Calculated properties

Formula & Symmetry & System & Method & Result \\
\hline
Bi1 Ca2 F1 & P2₁/c, #14 & temperature: 900, carriers: electrons, doping: 19 & AMSET, without screening, in r2SCAN with spin-orbit coupling & μe (AMSET, 900 K) 4 cm²/(V s); AMSET-predicted Seebeck coefficient α at 900 K for 10¹⁹ cm⁻³ electron doping -474 μV K⁻¹; peak n-type thermoelectric power factor S²σ at 900 K from AMSET 6.9 μW/(cm K²) \\
indium gallium zinc oxide & R3m, #160 & - & AMSET without the carriers' screening of phonons (r2SCAN's bands fitted to HSE06's, with spin-orbit coupling) & μe (AMSET, 900 K) 24 cm²/(V s); peak n-type thermoelectric power factor S²σ at 900 K from AMSET 2.9 μW/(cm K²); AMSET-predicted Seebeck coefficient α at 900 K for 10¹⁹ cm⁻³ electron doping -248 μV K⁻¹; ZT at optimal n-type doping (T = 900 K, assumed κL) 0.21; electron drift mobility along the second-best axis at T = 900 K from AMSET 24 cm²/(V s); 1/τ_POP (electrons, pure crystal, 900 K) 268.5 per ps \\
Ag2BiO3 & Pnn2 & - & AMSET without the carriers' screening of phonons (r2SCAN's bands fitted to HSE06's, with spin-orbit coupling) & μe (AMSET, 900 K) 0.0 cm²/(V s); peak n-type thermoelectric power factor S²σ at 900 K from AMSET 1.3 μW/(cm K²); AMSET-predicted Seebeck coefficient α at 900 K for 10¹⁹ cm⁻³ electron doping -562 μV K⁻¹; ZT at optimal n-type doping (T = 900 K, assumed κL) 0.11; electron drift mobility along the second-best axis at T = 900 K from AMSET 0.0 cm²/(V s); 1/τ_POP (electrons, pure crystal, 900 K) 806.2 per ps \\
Bi1 Mg1 O3 & R3, #146 & - & AMSET without the carriers' screening of phonons (r2SCAN's bands fitted to HSE06's, with spin-orbit coupling) & μe (AMSET, 900 K) 2 cm²/(V s); peak n-type thermoelectric power factor S²σ at 900 K from AMSET 1.9 μW/(cm K²); AMSET-predicted Seebeck coefficient α at 900 K for 10¹⁹ cm⁻³ electron doping -433 μV K⁻¹; ZT at optimal n-type doping (T = 900 K, assumed κL) 0.16; electron drift mobility along the second-best axis at T = 900 K from AMSET 1 cm²/(V s); 1/τ_POP (electrons, pure crystal, 900 K) 694.0 per ps \\
Ag1 Ga2 Na1 O4 & I4̄, #82 & - & AMSET without the carriers' screening of phonons (r2SCAN's bands fitted to HSE06's, with spin-orbit coupling) & μe (AMSET, 900 K) 13 cm²/(V s); peak n-type thermoelectric power factor S²σ at 900 K from AMSET 2.7 μW/(cm K²); AMSET-predicted Seebeck coefficient α at 900 K for 10¹⁹ cm⁻³ electron doping -287 μV K⁻¹; ZT at optimal n-type doping (T = 900 K, assumed κL) 0.20; electron drift mobility along the second-best axis at T = 900 K from AMSET 13 cm²/(V s); 1/τ_POP (electrons, pure crystal, 900 K) 364.6 per ps \\
Al2 Ge1 N4 Zn1 & I4̄2m, #121 & - & AMSET without the carriers' screening of phonons (r2SCAN's bands fitted to HSE06's, with spin-orbit coupling) & μe (AMSET, 900 K) 43 cm²/(V s); peak n-type thermoelectric power factor S²σ at 900 K from AMSET 6.4 μW/(cm K²); AMSET-predicted Seebeck coefficient α at 900 K for 10¹⁹ cm⁻³ electron doping -262 μV K⁻¹; ZT at optimal n-type doping (T = 900 K, assumed κL) 0.34; electron drift mobility along the second-best axis at T = 900 K from AMSET 46 cm²/(V s); 1/τ_POP (electrons, pure crystal, 900 K) 125.4 per ps \\
stishovite (SiO2) & P42/mnm & - & AMSET without the carriers' screening of phonons (r2SCAN's bands fitted to HSE06's, with spin-orbit coupling) & μe (AMSET, 900 K) 13 cm²/(V s); peak n-type thermoelectric power factor S²σ at 900 K from AMSET 2.1 μW/(cm K²); AMSET-predicted Seebeck coefficient α at 900 K for 10¹⁹ cm⁻³ electron doping -285 μV K⁻¹; ZT at optimal n-type doping (T = 900 K, assumed κL) 0.17; electron drift mobility along the second-best axis at T = 900 K from AMSET 12 cm²/(V s); 1/τ_POP (electrons, pure crystal, 900 K) 261.0 per ps \\
Mg2CdO3 & P-3m1 & - & AMSET without the carriers' screening of phonons (r2SCAN's bands fitted to HSE06's, with spin-orbit coupling) & μe (AMSET, 900 K) 13 cm²/(V s); peak n-type thermoelectric power factor S²σ at 900 K from AMSET 2.1 μW/(cm K²); AMSET-predicted Seebeck coefficient α at 900 K for 10¹⁹ cm⁻³ electron doping -272 μV K⁻¹; ZT at optimal n-type doping (T = 900 K, assumed κL) 0.16; electron drift mobility along the second-best axis at T = 900 K from AMSET 12 cm²/(V s); 1/τ_POP (electrons, pure crystal, 900 K) 371.3 per ps \\